- In1 N4 Sc3 [I4/mmm, no. 139], uniaxial strain ε = +1% along [001]: r2SCAN lattice constant a 4.536 Å, c 9.214 Å, density 5.356 g/cm^3, average nearest-neighbor distance 2.251 Å, shortest center-to-vertex distance in the Sc coordination polyhedron 2.221 Å, longest Sc–X distance (X = first-shell neighbor) 2.304 Å
- CaF2 [Fm-3m]: r2SCAN lattice constant a 5.439 Å, density 3.223 g/cm^3, average nearest-neighbor distance 2.355 Å, avg. distance from Ca to its 8 NNs 2.355 Å [observed: a = 5.45 Å, density = 3.186 g/cm³ (fluorite, X-ray density)]
- Al6 Sc1 Y1 [P-6m2, no. 187]: r2SCAN lattice constant a 6.130 Å, c 4.544 Å, density 3.321 g/cm^3, average nearest-neighbor distance 2.802 Å
- Ga1 In1 O7 Zn4 [P63/mmc, no. 194], under biaxial strain of +1.2% in the (0001) plane: r2SCAN lattice constant a 3.318 Å, c 32.49 Å, density 5.981 g/cm^3, average nearest-neighbor distance 1.971 Å, shortest center-to-vertex distance in the Zn coordination polyhedron 1.956 Å, longest Zn–X distance (X = first-shell neighbor) 2.005 Å [observed: unstrained Ga1 In1 O7 Zn4 ((1,4)-type, P63/mmc): a = 3.284, c = 32.89 Å]
- Al3 Cu1 Ga1 In1 O8 [R3m, no. 160], under biaxial strain of -0.5% in the (0001) plane: HSE06 lattice constant a 5.782 Å, c 14.59 Å, density 5.390 g/cm^3, average nearest-neighbor distance 1.929 Å, shortest center-to-vertex distance in the O coordination polyhedron 1.890 Å, longest O–X distance (X = first-shell neighbor) 2.040 Å
- Br1 H1 I1 La1 [R3m, no. 160], P = 1 GPa: HSE06+D3 lattice constant a 4.122 Å, c 21.87 Å, density 5.366 g/cm^3, average nearest-neighbor distance 2.753 Å, shortest center-to-vertex distance in the La coordination polyhedron 2.380 Å, longest La–X distance (X = first-shell neighbor) 2.380 Å
- N1 Ti6 [P-31m, no. 162]: r2SCAN lattice constant a 5.115 Å, c 4.752 Å, density 4.646 g/cm^3, average nearest-neighbor distance 2.075 Å
- Al1 Co2 Si2 [P-3m1, no. 164]: r2SCAN lattice constant a 3.891 Å, c 4.583 Å, density 5.554 g/cm^3, average nearest-neighbor distance 2.270 Å